We ran HSE12 on Ti3ZnGa3Ge2 in #189 (using the Sc3ZnGa3Ge2 cell parameters) and found that its electronic density of states near the Fermi level (within about 0.2 eV) is 0.399 states/eV per atom.

When Hf2Si (dihafnium silicide) in #140 is calculated with r2SCAN meta-GGA, the electronic density of states near the Fermi level (within about 0.2 eV) is 0.365 states/eV per atom.

We ran HSE06 hybrid DFT on Nb2Pt in I4/mcm (at 3 GPa) and found that its electronic density of states near the Fermi level (within about 0.2 eV) is 0.660 states/eV per atom.

We ran HSE06 hybrid DFT on A15 Nb3Sn in Pm-3n and found that its electronic density of states near the Fermi level (within about 0.2 eV) is 1.238 states/eV per atom.